First-principles data

monoclinic C6H4Br2O2S (Pc), -2% biaxial strain in the (001) plane by rVV10 → calculated smallest direct gap 2.653 eV
In2AgAu3Sn3 (P3m1), +6.75% shear strain between [11-20] and [0001] by r2SCAN+SOC (remark: doubtful) → average DOS within approximately ±0.2 eV of the Fermi level 0.308 states/eV per atom
orthorhombic Mn2FeCo4Ni5 (Pmm2), +1.5% biaxial strain in the (001) plane by MACE-MPA-0 (machine-learned potential) → mean atomic volume 11 Å3/atom
cubic BeHg3S4 (P-43m) by HISS → effective mass of electrons 0.17 m₀
tetragonal Y2AsBi (P4/mmm) by PBEsol → heat of formation -1.2 eV/atom
BaCa2GaO4F (I4/mcm) by HLE17 → calculated smallest direct gap 5.291 eV
trigonal Hf2SnS5Se (P3m1), +3% biaxial strain in the (0001) plane by HSE06+D3 → calculated E_g 1.6 eV
ScIrCoGe (F-43m) by v2-sregTM → magnetization M 0.3 Bohr magnetons per atom